Simulation summary

We ran r2SCAN molecular dynamics on one impact of a neutral 25 eV Ar atom on bare Ru(0001) (incident along the normal, aimed at a point 0.1 Å from the highest Ru atom, on a line that passes 0.10 Å from Ru at the top and 1.48 Å from Ru 2.0 Å below the top, slab at 0 K, depths below the host's highest atom, negative above it) (remark: one trajectory, not a mean) and found that its kinetic energy of the substrate at t = 1.2 fs is 0.00 eV, its kinetic energy of the substrate at t = 7.1 fs is 0.00 eV, its kinetic energy of the substrate at t = 13 fs is 0.00 eV, its kinetic energy of the substrate at t = 19 fs is 0.00 eV, its kinetic energy of the substrate at t = 25.5 fs is 0.89 eV and its kinetic energy of the substrate at t = 28.4 fs is 4.69 eV.

When a Cl atom (bonded to Al; accepting 2 H bonds from N) of intact adsorbed AlMe2Cl on a-Si3N4 with 4.3 NH2/nm² and 4.3 NH/nm² (coverage 0.86 per nm²) is calculated with r2SCAN on r2SCAN+rVV10 geometries (remark: one small patch, and a learned potential made the glass; the surface is metastable, as it has a lower form), the ground-state Bader charge of Cl is -0.84 e, the Bader charge of Cl with the core hole (hole charge included) is -0.02 e and the adsorbate Bader electron gain in the core-hole state (overstates charge transfer) is 0.11.

We ran r2SCAN+rVV10//rev-vdW-DF2 on CF2 on Mo(110) (remark: the same calculation in rev-vdW-DF2 missed its lab check; some starts fell apart, so it may be short-lived) and found that its E_f [HF(g)/CH4(g)/H2(g) reference] is 2.20 eV.

When the reaction N2H4* → 2 NH2* on Ir(111) precovered with 1.2 (MeCp) per nm² (1.61 nm² cell) is calculated with r2SCAN+rVV10//rev-vdW-DF2 (remark: the same calculation in rev-vdW-DF2 missed its lab check on clean surfaces' barriers; the clean surface's cell may differ in width), the ΔΔE_TS (covered − clean, each vs. gas phase) is 0.38 eV.

We ran HSE06 (relaxed in HSE06) on amorphous In2O3 with one O atom replaced by N (remark: a learned potential made the glass; not checked against measurements, and a related check on crystals missed; the sites that gave a value needn't be typical) and found that its standard deviation over sites of the reaction energy for filling the O vacancy from ½N2 (charge +2 when empty, -1 when filled, Fermi level at the CBM) is 0.73 eV.

When a free-standing (110) film of 8 cation layers cut from cubic (fluorite, Fm-3m) CeO2 (in-plane lattice relaxed, with areas as cut, bare) is calculated with one-shot HSE06 on r2SCAN+rVV10 orbitals and geometries (remark: not checked against measurements; one-shot gaps come out too wide in this compound; the k-mesh can miss a band edge), the depth of the bulk conduction band minimum below the mean vacuum level of the two faces is 1.62 eV.

When one He atom in a-Nb2O5 (at one cell's bottleneck, in a ring of 6 Nb and 6 O atoms, centred 2.08 Å from the nearest atom of the undisturbed glass, closest contact He to O 2.35 Å) is calculated with r2SCAN on r2SCAN+rVV10 geometries (remark: not checked against measurements; a learned potential made the glass), the Ea for permeation (highest transition state on the easiest route through the glass vs. the free gas) is 0.21 eV and the migration barrier from the lowest-energy site to the highest saddle point on the most favorable path through the glass is 0.22 eV.

When HBr/InP(110), clean surface (coverage 0.68 per nm², intact) is calculated with r2SCAN+rVV10 (remark: at best metastable, as a reacted form is lower in r2SCAN+rVV10), the slab deformation energy is 0.02 eV, the E_def(adsorbate) is 0.00 eV, the interaction term of the adsorption energy, with adsorbate and surface in their deformed geometries is -0.45 eV, the nonlocal dispersion contribution to the adsorption energy is -0.15 eV, the adsorption-induced change in zero-point energy is 0.03 eV and the highest harmonic ν̃ of the adsorbate is 2548 1/cm.